Calculated properties

crystal & symmetry & system & theory & remark & result \\
\hline
Co₃MnSe₄ & P4̄3m & Cu_Mn center, 1 in 4 & AM05 & - & electronic DOS in a window of about ±0.4 eV centered on the Fermi energy 0.946 states/eV per atom \\
B11 TiAu & P4/nmm & Re substituting for Ti, 1 in 16 & PBEsol & - & electronic DOS in a window of about ±0.4 eV centered on the Fermi energy 0.634 states/eV per atom \\
Al₂Pd₇Sr₃ & C2/m & - & v2-sregTM & - & electronic DOS in a window of about ±0.4 eV centered on the Fermi energy 0.389 states/eV per atom \\
Zr₃N₂ & R3̄c & neutral Bᵢ center, 30-atom cell & LDA & - & electronic DOS in a window of about ±0.4 eV centered on the Fermi energy 0.441 states/eV per atom \\
Ti3AlO & Cmcm & neutral Al-on-Ti antisite (15-fold site), 30-atom cell & LDA & - & electronic DOS in a window of about ±0.4 eV centered on the Fermi energy 0.640 states/eV per atom \\
La2Ni2Zn & Immm & neutral La vacancy, 30-atom cell & HSE12 & - & electronic DOS in a window of about ±0.4 eV centered on the Fermi energy 0.508 states/eV per atom \\
CoInF₆ & R3̄ & neutral V_Co center, 32-atom cell & PBEsol & - & electronic DOS in a window of about ±0.4 eV centered on the Fermi energy 0.782 states/eV per atom; degree of spin polarisation around EF -38.60 %; M_tot per cell 14.03 μB; largest local magnetic moment (spin contribution) 3.111 μB \\
Pt₃RhCa₂ & R3̄m & Ir_Pt center, 1 in 12 & LDA & - & electronic DOS in a window of about ±0.4 eV centered on the Fermi energy 0.499 states/eV per atom \\
Al₂Ga₄P₄SbAs & Cmmm & - & PBEsol & - & electronic DOS in a window of about ±0.4 eV centered on the Fermi energy 0.442 states/eV per atom \\
Pd4Cu3As & I4/mmm & - & N12 & - & electronic DOS in a window of about ±0.4 eV centered on the Fermi energy 0.409 states/eV per atom \\
Zn₃NbZr₄ & P4/mmm & - & optB88-vdW & - & electronic DOS in a window of about ±0.4 eV centered on the Fermi energy 0.899 states/eV per atom \\
EuCuSb & P63/mmc & neutral Sb-on-Cu antisite, 24-atom cell & r2SCAN & doubtful: the average over energy may be far from the value at the Fermi level itself, and can even change the other way & electronic DOS in a window of about ±0.4 eV centered on the Fermi energy 1.680 states/eV per atom; degree of spin polarisation around EF 93.38 % \\
AlFe₂Hf & P4/mmm & neutral Fe_Hf center, 32-atom cell & r2SCAN & doubtful: the cells may be in different spin or electronic states, so their differences needn't come from the stated change & electronic DOS in a window of about ±0.4 eV centered on the Fermi energy 0.769 states/eV per atom; degree of spin polarisation around EF -34.09 %; largest local magnetic moment (spin contribution) 2.695 μB \\
Hf₂InSc₃N₆ & Pm & neutral Sc_Hf center (site 1 of 2), 24-atom cell & PBEsol & - & electronic DOS in a window of about ±0.4 eV centered on the Fermi energy 0.163 states/eV per atom \\
Al₂Ti₈C₃N₃ & P3̄m1 & O_N center (site 2 of 2), 16.7% O & HSE06 & - & electronic DOS in a window of about ±0.4 eV centered on the Fermi energy 0.278 states/eV per atom \\
Al₃Nb₂ & Fdd2 & - & PBEsol & - & electronic DOS in a window of about ±0.4 eV centered on the Fermi energy 0.552 states/eV per atom \\